Relaxed structures from a DFT study of gaseous GaH2(hmds); name: (bis(trimethylsilyl)amido)dihydridogallium

They can include metastable forms and fragments. An ion may have rearranged or come apart. Learned potentials proposed many of the starting structures.

The neutral form of GaH2(hmds) (6 C, 1 Ga, 20 H, 1 N and 2 Si atoms, singlet), relaxed in ωB97X-D3(BJ):
30
pbc="F F F"
Ga -0.304 1.019 -2.395
H 0.892 1.097 -3.394
H -1.745 1.481 -2.786
C 2.3 -1.036 -1.907
Si 1.36 -0.605 -0.344
C 0.845 -2.232 0.436
C 2.554 0.286 0.792
N -0.038 0.366 -0.698
Si -1.322 0.6 0.457
C -2.591 -0.768 0.312
C -0.669 0.656 2.214
C -2.179 2.243 0.168
H 2.768 -0.159 -2.376
H 3.102 -1.745 -1.644
H 1.662 -1.524 -2.662
H 0.205 -2.805 -0.255
H 1.737 -2.843 0.652
H 0.292 -2.106 1.379
H 3.466 -0.318 0.934
H 2.124 0.486 1.783
H 2.856 1.251 0.352
H -3.424 -0.614 1.018
H -2.147 -1.754 0.521
H -3.013 -0.797 -0.706
H -1.521 0.784 2.901
H 0.006 1.515 2.356
H -0.132 -0.254 2.518
H -1.451 3.071 0.124
H -2.862 2.448 1.008
H -2.772 2.259 -0.757

The cation of GaH2(hmds) (6 C, 1 Ga, 20 H, 1 N and 2 Si atoms, charge +1, doublet), relaxed in ωB97X-D3(BJ):
30
pbc="F F F"
Ga -0.754 -0.019 -2.363
H -0.457 1.32 -3.075
H -1.401 -1.367 -2.751
C 0.996 -2.483 0.376
Si 1.431 -0.792 -0.26
C 2.421 0.235 0.922
C 2.158 -0.846 -1.977
N -0.165 -0.004 -0.521
Si -1.321 0.795 0.602
C -1.44 -0.207 2.155
C -0.611 2.496 0.841
C -2.907 0.821 -0.381
H 0.324 -3.021 -0.31
H 1.926 -3.069 0.465
H 0.527 -2.439 1.369
H 1.937 0.307 1.908
H 3.407 -0.235 1.069
H 2.591 1.252 0.536
H 3.127 -1.371 -1.969
H 2.343 0.162 -2.383
H 1.525 -1.413 -2.685
H -2.163 0.27 2.837
H -0.475 -0.264 2.681
H -1.795 -1.229 1.955
H -1.322 3.086 1.442
H -0.464 3.019 -0.116
H 0.347 2.466 1.38
H -2.803 1.372 -1.335
H -3.696 1.352 0.175
H -3.286 -0.193 -0.587

The anion of GaH2(hmds) (6 C, 1 Ga, 20 H, 1 N and 2 Si atoms, charge -1, doublet), relaxed in ωB97X-D3(BJ):
30
pbc="F F F"
Ga 0.988 1.199 -2.216
H 1.416 -0.059 -3.146
H -0.274 2.01 -2.823
C 1.533 -0.69 2.064
Si 1.299 -0.797 0.187
C 3.048 -0.867 -0.501
C 0.51 -2.482 -0.155
N 0.392 0.479 -0.465
Si -1.193 0.913 -0.038
C -2.483 0.211 -1.223
C -1.717 0.281 1.671
C -1.423 2.78 0.044
H 0.608 -0.887 2.625
H 2.288 -1.428 2.387
H 1.897 0.312 2.347
H 3.578 0.081 -0.316
H 3.608 -1.683 -0.012
H 3.047 -1.038 -1.588
H 1.113 -3.311 0.255
H 0.414 -2.627 -1.244
H -0.5 -2.543 0.283
H -3.505 0.519 -0.939
H -2.441 -0.891 -1.218
H -2.283 0.554 -2.249
H -2.768 0.568 1.849
H -1.105 0.72 2.475
H -1.652 -0.817 1.751
H -0.753 3.21 0.807
H -2.463 3.039 0.309
H -1.179 3.243 -0.923

The neutral form of GaH(hmds) (6 C, 1 Ga, 19 H, 1 N and 2 Si atoms, doublet), relaxed in ωB97X-D3(BJ):
29
pbc="F F F"
Ga -1.394 -2.371 -0.181
H -0.844 -3.619 0.666
C 2.213 0.529 -0.45
Si 1.192 -0.762 0.447
C 1.987 -2.423 0.09
C 1.281 -0.447 2.291
N -0.465 -0.759 -0.099
Si -1.296 0.711 -0.524
C -0.995 2.042 0.762
C -0.781 1.344 -2.21
C -3.144 0.396 -0.58
H 3.248 0.492 -0.073
H 2.243 0.327 -1.532
H 1.845 1.555 -0.305
H 1.563 -3.234 0.7
H 3.066 -2.368 0.31
H 1.88 -2.7 -0.972
H 0.704 -1.208 2.84
H 0.872 0.541 2.553
H 2.323 -0.489 2.649
H -1.35 1.713 1.752
H 0.067 2.313 0.858
H -1.548 2.955 0.491
H 0.28 1.628 -2.244
H -0.95 0.573 -2.978
H -1.377 2.23 -2.485
H -3.421 -0.319 -1.37
H -3.673 1.341 -0.788
H -3.525 0.008 0.38

The cation of GaH(hmds) (6 C, 1 Ga, 19 H, 1 N and 2 Si atoms, charge +1, singlet), relaxed in ωB97X-D3(BJ):
29
pbc="F F F"
Ga -1.161 1.757 0.804
H -1.943 2.933 1.352
C -0.937 -2.427 0.834
Si -0.092 -0.878 1.402
C 1.696 -1.148 1.806
C -1.014 -0.083 2.846
N -0.259 0.392 0.185
Si 0.224 0.677 -1.489
C -0.549 -0.58 -2.61
C 2.071 0.723 -1.631
C -0.526 2.391 -1.759
H -1.994 -2.25 0.583
H -0.439 -2.841 -0.057
H -0.898 -3.198 1.62
H 2.24 -1.545 0.934
H 2.192 -0.217 2.122
H 1.801 -1.884 2.62
H -2.083 0.105 2.625
H -1.022 -0.741 3.729
H -0.54 0.855 3.197
H -0.314 -0.354 -3.663
H -0.159 -1.587 -2.396
H -1.644 -0.608 -2.503
H 2.517 1.465 -0.952
H 2.374 0.975 -2.66
H 2.507 -0.261 -1.393
H -0.325 2.758 -2.779
H -0.094 3.167 -1.096
H -1.631 2.403 -1.671

The anion of GaH(hmds) (6 C, 1 Ga, 19 H, 1 N and 2 Si atoms, charge -1, singlet), relaxed in ωB97X-D3(BJ):
29
pbc="F F F"
Ga -0.685 2.629 1.077
H -0.988 1.985 2.64
C -2.059 -0.795 2.113
Si -0.37 -0.524 1.323
C -0.017 -2.196 0.483
C 0.947 -0.421 2.67
N -0.329 0.803 0.254
Si 0.256 0.771 -1.339
C 0.021 2.398 -2.254
C -0.588 -0.515 -2.45
C 2.112 0.402 -1.421
H -2.365 0.091 2.687
H -2.812 -0.984 1.328
H -2.041 -1.669 2.788
H -0.827 -2.486 -0.205
H 0.929 -2.204 -0.08
H 0.052 -2.972 1.265
H 0.832 0.509 3.247
H 0.879 -1.278 3.362
H 1.952 -0.429 2.213
H 0.391 2.291 -3.29
H -1.042 2.684 -2.288
H 0.556 3.225 -1.764
H -0.295 -1.547 -2.206
H -0.323 -0.328 -3.505
H -1.684 -0.44 -2.357
H 2.475 0.368 -2.463
H 2.355 -0.56 -0.942
H 2.669 1.191 -0.887
